First-principles data

Formula, Space group, Functional, Bulk modulus K [GPa]
Ga2Ag2SeS3, C2, DFT (r2SCAN), 65